Co6Al5Ge (Cmmm)
functional: v2-sregTM
net magnetic moment μ: 0.2 μB/atom

Te4VZr (P-3m1, No. 164), 1:1 superlattice
functional: DFT-LDA
net magnetic moment μ: 0.2 μB/atom

CoCrFeRu (Pmm2, No. 25), 2:2 superlattice
functional: r2SCAN meta-GGA
remark: doubtful
net magnetic moment μ: 0.6 μB/atom

Mn3RhTi2Zr2 (P4mm, No. 99), 2:2 superlattice
functional: WC
remark: doubtful: the result may owe much to the strain of another method's geometry
net magnetic moment μ: 0.5 μB/atom

CrZrTaC3 (Imm2)
functional: GGA-PBEsol
net magnetic moment μ: 0.3 μB/atom

Fe4Mn2SiSn (P4/mmm, No. 123), 1:1 superlattice
functional: GGA-PBEsol
net magnetic moment μ: 0.8 μB/atom

CdMnSe2 (P-3m1, No. 164), 3:3 superlattice
functional: r2SCAN meta-GGA
remark: not the ground state
net magnetic moment μ: 1.2 μB/atom

CaMnO2 (Pmmm, No. 47), 3:3 superlattice
functional: r2SCAN meta-GGA
net magnetic moment μ: 1.2 μB/atom

FeMnP2Ta8 (P4/m, No. 83), 2:2 superlattice
functional: r2SCAN meta-GGA
net magnetic moment μ: 0.2 μB/atom

Co2FeMnSi2 (P2_1/c, No. 14), 2:2 superlattice
functional: GGA-PBEsol
net magnetic moment μ: 0.9 μB/atom

Al2CoFeIr2Mn2 (P-4m2, No. 115)
functional: HSE06 hybrid DFT
net magnetic moment μ: 1.5 μB/atom

Fe2Ni2TaZn (P-4m2, No. 115), 2:2 superlattice
functional: r2SCAN meta-GGA
net magnetic moment μ: 0.8 μB/atom

CrSCl, sheet, two layers, parallel, Cl over Cr
functional: DFT-LDA
net magnetic moment μ: 1.0 μB/atom

Fe2RuRhPt2 (P4mm), 1 + 1 superlattice
functional: v2-sregTM
remark: not the ground state
net magnetic moment μ: 0.9 μB/atom

U2AsPS2 (P4/nmm), 2 + 2 superlattice
functional: OFR2
net magnetic moment μ: 0.7 μB/atom

NdPt2Ge2 (I4/mmm)
functional: r2SCAN meta-GGA
remark: doubtful: the cell isn't fully relaxed
net magnetic moment μ: 0.7 μB/atom